| formula | symmetry | method | result |
|---|---|---|---|
| DyPd2Si2 | I4/mmm | r2SCAN | degree of elongation of the equilibrium particle shape 1; flatness of the Wulff construction 1.161; fractional area of the dominant set of symmetry-equivalent faces on the Wulff polyhedron 45 %; surface energy weighted by Wulff facet area fractions 1.46 J/m^2; E$_{f}$ of a 5 nm nanoparticle -0.785 eV per atom; Wadell sphericity of the Wulff polyhedron 0.94 |
| YPdCd2 | Cmcm | RPBE | ΔE_N (RPBE) -0.96 eV |